Simulation summary

the reaction H2O* → OH* + H* on Ru(10-15) precovered with 1.8 acac per nm², 1.69 nm² cell, acac: acetylacetonate by r2SCAN+rVV10//rev-vdW-DF2 (remark: the same calculation in rev-vdW-DF2 missed its lab check on clean surfaces' barriers; the barrier may be far too high, as the path may not begin at the reactant's lowest pose; the clean surface's cell may differ in width) -> energy of the transition state less that on the clean surface, both relative to the gas 0.34 eV